Computed values

crystal; space group; functional; result
Zn5Ir6Hf; Cmmm; r²SCAN; resistivity times mean free path along worst axis 12.0 ×10⁻¹⁶ Ω m²
PtFe3; R-3m; r²SCAN; "resistivity times mean free path along worst axis 10.8 ×10⁻¹⁶ Ω m²; spin polarisation of current 55 %"
Pt3LaSb; I4mm; r²SCAN; resistivity times mean free path along worst axis 18.8 ×10⁻¹⁶ Ω m²
VW3P8; Cm; r²SCAN; "resistivity times mean free path along worst axis 63.3 ×10⁻¹⁶ Ω m²; spin polarisation of current 35 %"
RuThSi3; I4mm; r²SCAN; resistivity times mean free path along worst axis 22.1 ×10⁻¹⁶ Ω m²
InPt3Ca2Si4; P-4m2; r²SCAN; resistivity times mean free path along worst axis 19.3 ×10⁻¹⁶ Ω m²
InNiMg4; C2/c; r²SCAN; resistivity times mean free path along worst axis 19.9 ×10⁻¹⁶ Ω m²
Ti3PdPt2Zn2Al; Amm2; r²SCAN; "resistivity times mean free path along worst axis 52.2 ×10⁻¹⁶ Ω m²; spin polarisation of current 10 %"
In5Ni2Ti; I4/mmm; r²SCAN; resistivity times mean free path along worst axis 52.1 ×10⁻¹⁶ Ω m²
Sr2Au9Bi; R-3m; r²SCAN; resistivity times mean free path along worst axis 34.1 ×10⁻¹⁶ Ω m²
In2SrBa2; P-3m1; r²SCAN; resistivity times mean free path along worst axis 185 ×10⁻¹⁶ Ω m²
AuV4GeC2; P-6m2; r²SCAN; resistivity times mean free path along worst axis 18.5 ×10⁻¹⁶ Ω m²
ZnIr3Fe2; P4/mmm; r²SCAN; "resistivity times mean free path along worst axis 22.4 ×10⁻¹⁶ Ω m²; spin polarisation of current 50 %"
Bi5YLa4; I4/m; r2SCAN+rVV10; resistivity times mean free path along worst axis 160 ×10⁻¹⁶ Ω m²
In2PtNiMg2Li2; P-4m2; r²SCAN; resistivity times mean free path along worst axis 11.3 ×10⁻¹⁶ Ω m²
TiSn2; Fddd; r²SCAN; resistivity times mean free path along worst axis 34.6 ×10⁻¹⁶ Ω m²
Al2Ir2Mn2VTa; P-4m2; r²SCAN; resistivity times mean free path along worst axis 354 ×10⁻¹⁶ Ω m²
Y8SiAs3Te4; R-3m; r2SCAN+rVV10; resistivity times mean free path along worst axis 34.8 ×10⁻¹⁶ Ω m²
GaCa3Si3; Imm2; r²SCAN; resistivity times mean free path along worst axis 79.3 ×10⁻¹⁶ Ω m²
TaNi6In; P4/mmm; r²SCAN; resistivity times mean free path along worst axis 49.5 ×10⁻¹⁶ Ω m²
AlZnCuSr; R3m; r²SCAN; resistivity times mean free path along worst axis 31.4 ×10⁻¹⁶ Ω m²
Ca3Tl5; Cmcm; r²SCAN; resistivity times mean free path along worst axis 28.0 ×10⁻¹⁶ Ω m²
titanium(IV) telluride; R-3m; r2SCAN+rVV10; resistivity times mean free path along worst axis 211 ×10⁻¹⁶ Ω m²
Sc2IrGa6; Cmmm; r²SCAN; resistivity times mean free path along worst axis 26.7 ×10⁻¹⁶ Ω m²